DFT results

## hexagonal ScTiZn6 [P-6m2, No. 187]
DFT-r2SCAN results
mean Bader basin volume (Sc): 11.0 Å³
mean Bader basin volume (Ti): 11.6 Å³
mean Bader basin volume (Zn): 16.5 Å³

## orthorhombic MgPt2Ge [Cmcm, No. 63]
DFT-r2SCAN results
interband ε2 (0.5 eV): 35
interband ε2 (0.75 eV): 40
interband ε2 (1 eV): 24
interband ε2 (1.25 eV): 24
interband ε2 (1.5 eV): 23
interband ε2 (2 eV): 17

## monoclinic Cs2SnAsH [P2_1/m, No. 11]
r²SCAN+rVV10 results
mean Bader charge (Cs): 0.72 e
mean Bader charge (Sn): 0.26 e
mean Bader charge (As): -1.17 e
mean Bader charge (H): -0.52 e

## tetragonal Ca2Pd7InP3 [I-4m2, No. 119]
DFT-r2SCAN results
plasma frequency: 3.45 eV
rms Fermi velocity: 4.34 ×10⁵ m/s
resistivity times mean free path: 19.2 ×10⁻¹⁶ Ω m²
lowest plasma frequency: 2.07 eV
highest plasma frequency: 3.96 eV
resistivity times mean free path along best axis: 14.4 ×10⁻¹⁶ Ω m²

## Sc3Ir2Pt [P4/mmm]
DFT-r2SCAN results
electrons per atom (filled shells, Sc 3d): 1.8
band centre from the Fermi level (filled shells, Sc 3d): -3.13 eV
electrons per atom (filled shells, Ir 5d): 8.1
band centre from the Fermi level (filled shells, Ir 5d): -3.15 eV
electrons per atom (filled shells, Pt 5d): 9.0
band centre from the Fermi level (filled shells, Pt 5d): -3.89 eV

## C20H14N2O [P-1]
r²SCAN+rVV10 results
mean Bader charge (C): 0.09 e
mean Bader charge (H): 0.07 e
mean Bader charge (O): -1.18 e
mean Bader charge (N): -0.77 e

## gamma-titanium aluminide
DFT-r2SCAN results
interband ε2 (0.5 eV): 75
interband ε2 (0.75 eV): 32
interband ε2 (1 eV): 21
interband ε2 (1.25 eV): 19
interband ε2 (1.5 eV): 19
interband ε2 (2 eV): 17

## monoclinic Ba2Cu(BO3)2 [C2/m, No. 12]
DFT-r2SCAN results
nearest neighbours (B–O): 1.36 Å
nearest neighbours (Cu–O): 1.95 Å
nearest neighbours (Ba–O): 2.66 Å